According to rev-vdW-DF2, CdZnO2 (space group P3m1) (remark: doubtful: it includes the strain energy of another functional's geometry) has a formation energy of -1.30 eV per atom. At the PBE+D3 level, LiH2N (space group P-421m) (remark: doubtful: it includes the strain energy of another functional's geometry) shows a formation energy of -0.62 eV per atom. As measured, LiH2N (I-4) has a formation enthalpy of -179.5 kJ/mol (single crystal, 298 K). According to PET-MAD-S 1.6 (machine-learned potential), BiIn₂SbTe₄ (space group C2/m, monoclinic) has a formation energy of -0.27 eV per atom. At the PET-OMat-S (machine-learned potential) level, Sb4Ga4P5As3 (space group Cm) shows a formation energy of 0.01 eV per atom. At the DFT (PBE) level, Co₃Ru₃Nb₂ (space group P4̄m2, tetragonal) (remark: doubtful: it includes the strain energy of another functional's geometry) shows a formation energy of -0.14 eV per atom. According to DFT (PBE), Ni₃PtSiGe₃ (space group Pm, monoclinic) (remark: doubtful: it includes the strain energy of another functional's geometry) has a formation energy of -0.38 eV per atom. At the DFT (PBE) level, CoFe (space group Fd-3m) shows a formation energy of 0.06 eV per atom. According to DFT (PBEsol), Ru₃LaGeSi (space group P6/mmm, hexagonal) has a formation energy of -0.54 eV per atom. At the SevenNet-0+D3(BJ) (machine-learned potential) level, rock-salt LiBr (space group Fm3̄m, cubic) shows a formation energy of -1.77 eV per atom. Experiment gives it a formation enthalpy of -350.2 kJ/mol, or -1.815 eV/atom (298 K). According to PET-OMat-S (machine-learned potential), Be₂CGe (space group P6₃/mmc, hexagonal) (remark: doubtful: it relaxed to a cell whose proportions differ from the given one's by over 8%) has a formation energy of 0.26 eV per atom. At the r2SCAN meta-GGA level, stannite Cu2MnSnS4 (space group I-42m) (remark: doubtful: it includes the strain energy of another functional's geometry) shows a formation energy of -0.62 eV per atom. At the DFT-LDA level, Cd₂SSe (space group P3m1, trigonal) shows a formation energy of -0.59 eV per atom. According to SevenNet-l3i5 (machine-learned potential), CuSnO₂ (space group P4mm, tetragonal) (remark: doubtful: it includes the strain energy of another functional's geometry) has a formation energy of -0.85 eV per atom. According to PET-MAD-S 1.6 (machine-learned potential), SnSi2C3 (space group Imm2) has a formation energy of 0.08 eV per atom. According to DFT (PBEsol), CuAgAs₂S₂ (space group Pmc2₁, orthorhombic) has a formation energy of -0.11 eV per atom. According to r2SCAN meta-GGA, Ta₂O₅ (space group I4/mmm, tetragonal) (remark: doubtful: it includes the strain energy of another functional's geometry) has a formation energy of -2.94 eV per atom. Measurements on Ta2O5 (β) find a formation enthalpy of -489 kcal/mol (powder, 298.15 K, combustion bomb calorimetry). According to DFT (PBEsol), SnAg (space group P6̄m2, hexagonal) has a formation energy of 0.08 eV per atom. According to DFT-LDA, Zn₄CdS₅ (space group I4̄m2, tetragonal) has a formation energy of -0.88 eV per atom. At the DFT-LDA level, Ti₄Si₃Ge (space group P2/m, monoclinic) shows a formation energy of -0.58 eV per atom. According to DFT (PBEsol), MoTaC₂ (space group P3̄m1, trigonal) has a formation energy of -0.13 eV per atom. According to DFT (PBEsol), Pt₂AlCuF₁₂ (space group P1̄, triclinic) has a formation energy of -1.86 eV per atom. According to rev-vdW-DF2, GaInSe₂Te (space group Cm, monoclinic) has a formation energy of -0.35 eV per atom. According to optB88-vdW, InGa2As3 (space group P3m1) has a formation energy of -0.29 eV per atom. At the DFT (PBE) level, PdPtF₈ (space group C2, monoclinic) shows a formation energy of -1.22 eV per atom.